cubic diamond (carbon), defect pair of a substitutional Be dopant and a substitutional Be dopant, charge +1, spin 1/2, about Cs symmetry | HSE06 | N↑ − N↓ summed over all Be atoms: 0.10 electrons | N↑ − N↓ summed over all C atoms: 0.90 electrons